Calculated properties

According to HSE06+D3(BJ), Ge substituting for Ga (site 1 of 2) in Ga2PbBr6 [R3] (1 in 8) has a computed largest Eg near the Fermi energy of 1.489 eV, a computed E_LUMO − E_HOMO of 1.275 eV, a net spin magnetisation per cell of 1 μ_B and a maximum atom-resolved spin moment of 0.261 μ_B.